First-principles data

With r²SCAN, we obtain for NaCd2Zn2P3 (R-3m) an atomic volume of 20.9 Å^3/atom.
Calculations on Sc2HfPd (P4/mmm) with r²SCAN yield a bare plasma frequency ωpl of 3.35 eV, a root mean square (RMS) electron velocity on the Fermi surface of 3.30 ×10⁵ m/s, a λ × ρ0 of 15.7 ×10⁻¹⁶ Ω m², an ωp,min of 2.20 eV, a largest principal value of ωp of 3.80 eV and a resistivity scaling figure of merit ρλ for the best axis of 12.4 ×10⁻¹⁶ Ω m².
Calculations on HfNbGa6 (P4/mmm) with r²SCAN yield an atomic volume of 16.2 Å^3/atom.
With HSE, we obtain for LiPuBr4 (P2/m) a theoretical energy gap of 3.37 eV.
Calculations on CaNi4Sn2 (I4/mcm) with r²SCAN yield a minimum Ni–Ni interatomic distance of 2.51 angstrom, a distance between the nearest nickel and tin atoms of 2.53 angstrom and a distance between the nearest calcium and nickel atoms of 3.03 angstrom.
Calculations on IrAu2Sn4 (C2/m) with r²SCAN yield a B0 of 94 GPa.
Calculations on MgNi(TeO3)2 (C2/c) with r2SCAN+U yield a ΔHf of -1.48 eV per atom.
With HSE, we obtain for InHfNbO6 (P-31c) a theoretical smallest direct band-gap energy Eg,dir of 4.41 eV, a theoretical Eg (with SOC) of 4.25 eV and a theoretical smallest direct gap including spin–orbit coupling (SOC) of 4.41 eV.